Calculated properties

1. PtNiSi$_4$ in P4/mmm, tetragonal: MACE-MPA-0 (machine-learned potential) volume 15.0 Å³ per atom
2. triclinic SrAu2SiTe3Se in P1: PBEsol volume 29.2 Å³ per atom